Calculated properties

- InGaZnO$_4$ (amorphous, low density, 4.75 g/cm³), Zn atom (neighbours O at 1.85, 1.95 and 2.01 Å; nearest metal In at 2.99 Å; 2.25 Å from the defect) at an O vacancy with one H 3.1 Å away (charge 0; as H on metal; the missing O was bonded to 1 In, 1 Ga and 1 Zn; the metals nearest to the vacant site are In at 1.7 Å, Zn at 2.2 Å, Zn at 3.2 Å, In at 3.4 Å and Ga at 3.4 Å): LAK on r2SCAN geometries (remark: a learned potential made the glass; this form is never the stable one in HSE06) net s spin on the atom (in its PAW sphere) 0.001 electrons, net p spin on the atom (in its PAW sphere) 0.003 electrons, net d spin on the atom (in its PAW sphere) 0.006 electrons
- SiO$_2$ on strain-relaxed Si$_{0.75}$Ge$_{0.25}$(001), Ge atom (bonded to 2 Si at 2.34 to 2.42 Å and 1 Ge at 2.40 Å; 0.0 Å from the defect's centre; 1.8 Å into the Si0.75Ge0.25 from the interface) at a Ge dangling bond (backed by two Si and one Ge) (charge +1; 1.8 Å into the Si0.75Ge0.25 from the interface) in a stack: HSE06 (remark: one small model of the interface; the alloy is an ordered stand-in) intrinsic-atomic-orbital (IAO) charge of Ge (ground state) 0.22 e
- amorphous In-Zn oxide (In:Zn = 2:1), O atom (bonded to 2 In and 2 Zn; 3.45 Å from the defect) at an O vacancy (charge +2; the missing O was bonded to 3 In and 1 Zn; nearest metals In at 2.3 Å, Zn at 2.4 Å, In at 2.7 Å, In at 2.8 Å and In at 3.0 Å): LAK on r2SCAN geometries (remark: such values missed their lab check; a learned potential made the glass; includes a lasting rearrangement of the glass) quadrupole coupling C_Q of ¹⁷O -2.51 MHz
- aqueous Si-Br bond hydrolysis in the halogen-etched Si model cluster Si(SiH$_3$)$_3$-Br, 4 further explicit waters, in pure water, associative path: LC-ωPBE-D3(BJ)/SMD//B3LYP-D4 (remark: this method missed its lab check; the change with temperature is unreliable; rough, as its top isn't a saddle) log10 of the Eyring rate per bond in s⁻¹ (80 °C, in pure water) 6.3, log10 of the Eyring rate per bond in s⁻¹ (160 °C, in pure water) 6.1
- TiSi$_2$ (titanium disilicide) [No. 63], neutral point defect Va$_{Si}$, rich limits set by the pure elements or spontaneous vacancies, ignoring other compounds: RPBE on r2SCAN geometries (remark: not checked against measurements) formation energy (Ti-rich) 0.00 eV, formation energy (Si-rich) 0.69 eV
- Al,H-codoped polar orthorhombic ZrO$_2$ (Pca2₁) with Al on 6.25% of cation sites and H on 3.12% of anion sites, stress-free, one quasi-random Zr30Al2O62H2 cell, single domain, axis 1 the long one and 3 along the polarization as counted from fluorite: LDA (remark: not checked against measurements) elastic constant C44 85 GPa, elastic constant C55 78 GPa, elastic constant C66 118 GPa
- 3C-gallium phosphide, point defect Sn$_{i}$, in the lowest form on its migration path: HSE06 (remark: a rival form or path lies close; not checked against measurements) lowest principal value of the elastic dipole (positive if it expands the crystal) (charge +2, Fermi level at the valence band top) 16.5 eV, middle principal value of the elastic dipole (positive if it expands the crystal) (charge +2, Fermi level at the valence band top) 16.7 eV, highest principal value of the elastic dipole (positive if it expands the crystal) (charge +2, Fermi level at the valence band top) 16.9 eV
- Mo$_2$C (dimolybdenum carbide) [No. 60], point defect Rh$_{C}$, rich limits set by the pure elements or spontaneous vacancies, ignoring other compounds: RPBE on r2SCAN geometries (remark: not checked against measurements) solution energy (Mo-rich, Rh from bulk Rh) 4.19 eV, solution energy (C-rich, Rh from bulk Rh) 4.74 eV